PBE+D3(BJ) gives WMoS$_4$ (P$\bar{6}$m2, hexagonal) a frequency of the lowest Γ-point optical mode (negative values denote imaginary frequencies) of 33.84 cm-1.